{"formula": "a-InGaZnO (In:Ga:Zn = 1:4:1)", "case": "Ga atom (bonded to 4 O; 3.38 Å from the defect) at an O vacancy holding one H (charge -1; as H on metal; the missing O was bonded to 3 Ga; nearest metals Ga at 1.6 Å, Ga at 1.7 Å, Ga at 2.1 Å, Ga at 3.4 Å and Ga at 3.5 Å)", "xc": "HSE06 on r2SCAN geometries", "remark": "such values missed their lab check; a learned potential made the glass; metals trap two of the electrons, and in HSE06 such forms are almost never as stable as charge +1", "⁷¹Ga NMR quadrupolar coupling parameter C_Q [MHz]": -16.9}
{"formula": "amorphous gallium zinc oxide with an atomic Ga:Zn ratio of 2:1", "case": "Ga atom (bonded to 5 O; 3.95 Å from the defect) at interstitial H (charge +1; as a hydroxyl; nearest metals Zn at 2.4 Å, Ga at 2.4 Å, Ga at 2.5 Å, Zn at 2.6 Å and Ga at 2.7 Å)", "xc": "HSE06 on r2SCAN geometries", "remark": "such values missed their lab check; a learned potential made the glass", "⁷¹Ga NMR quadrupolar coupling parameter C_Q [MHz]": 22.0}
{"formula": "amorphous Ga2O3", "case": "Ga atom (bonded to 5 O; 3.68 Å from the defect) at an O vacancy holding two H (charge 0; as two H on metals; the missing O was bonded to 3 Ga; nearest metals Ga at 1.8 Å, Ga at 1.9 Å, Ga at 2.0 Å, Ga at 2.8 Å and Ga at 3.2 Å)", "xc": "LAK on r2SCAN geometries", "remark": "such values missed their lab check; a learned potential made the glass", "⁷¹Ga NMR quadrupolar coupling parameter C_Q [MHz]": 20.7}
{"formula": "amorphous indium gallium oxide with an atomic In:Ga ratio of 1:5", "case": "Ga atom (bonded to 4 O at 1.81 to 1.92 Å), defect-free, quenched sample 7", "xc": "LAK on r2SCAN geometries", "remark": "such values missed their lab check; a learned potential made the glass", "⁷¹Ga NMR quadrupolar coupling parameter C_Q [MHz]": 17.6}
{"formula": "amorphous indium gallium oxide with an atomic In:Ga ratio of 1:2", "case": "Ga atom (with a share of the trapped electrons; neighbours O at 1.82, 1.98 and 1.99 Å; nearest metal Ga at 2.42 Å; 1.44 Å from the defect) at an O vacancy (charge 0; the missing O was bonded to 3 Ga; nearest metals Ga at 1.4 Å, Ga at 1.6 Å, Ga at 2.3 Å, In at 3.2 Å and In at 3.7 Å)", "xc": "r2SCAN meta-GGA", "remark": "such values missed their lab check; a learned potential made the glass; includes a lasting rearrangement of the glass", "⁷¹Ga NMR quadrupolar coupling parameter C_Q [MHz]": -29.6, "quadrupole asymmetry parameter η": 0.28}
{"formula": "amorphous indium gallium oxide with an atomic In:Ga ratio of 1:1", "case": "Ga atom (bonded to 4 O; 2.95 Å from the defect) at an O vacancy holding two H (charge 0; as two H on metals; the missing O was bonded to 2 In and 1 Ga; nearest metals Ga at 1.7 Å, In at 2.2 Å, In at 2.2 Å, In at 3.6 Å and Ga at 3.7 Å)", "xc": "LAK on r2SCAN geometries", "remark": "such values missed their lab check; a learned potential made the glass", "⁷¹Ga NMR quadrupolar coupling parameter C_Q [MHz]": 19.9}
{"formula": "amorphous gallium zinc oxide with an atomic Ga:Zn ratio of 1:1", "case": "Ga atom (with a share of the trapped electrons; neighbours O at 1.87, 1.90 and 1.93 Å; nearest metal Ga at 2.71 Å; 1.58 Å from the defect) at an O vacancy (charge 0; the missing O was bonded to 2 Ga and 1 Zn; nearest metals Ga at 1.2 Å, Ga at 1.6 Å, Zn at 2.1 Å, Zn at 2.8 Å and Ga at 3.2 Å)", "xc": "r2SCAN meta-GGA", "remark": "such values missed their lab check; a learned potential made the glass", "⁷¹Ga NMR quadrupolar coupling parameter C_Q [MHz]": -12.6, "quadrupole asymmetry parameter η": 0.89}
{"formula": "amorphous In-Ga oxide (In:Ga = 2:1)", "case": "Ga atom (bonded to 5 O; 3.75 Å from the defect) at an O vacancy with one H 2.6 Å away (charge -1; as H on metal; the missing O was bonded to 2 In and 1 Ga; the metals nearest to the vacant site are In at 1.4 Å, In at 1.9 Å, Ga at 2.2 Å, In at 3.4 Å and In at 3.4 Å)", "xc": "HSE06 on r2SCAN geometries", "remark": "such values missed their lab check; a learned potential made the glass; metals trap two of the electrons, and in HSE06 such forms are almost never as stable as charge +1", "⁷¹Ga NMR quadrupolar coupling parameter C_Q [MHz]": 27.9}
{"formula": "amorphous gallium zinc oxide with an atomic Ga:Zn ratio of 5:1", "case": "Ga atom (bonded to 5 O at 1.89 to 2.01 Å), defect-free, quenched sample 4", "xc": "r2SCAN with semicore states", "remark": "such values missed their lab check; a learned potential made the glass", "⁷¹Ga NMR quadrupolar coupling parameter C_Q [MHz]": -17.6}